## amorphous In-Zn oxide (In:Zn = 2:1), In atom (bonded to 6 O at 2.10 to 2.24 Å), defect-free, quenched sample 8
DFT (r2SCAN) results
remark: such values missed their lab check, which had only other elements; a learned potential made the glass
¹¹⁵In quadrupole coupling C_Q (eQV_zz/h): 185 MHz
quadrupolar asymmetry: 0.35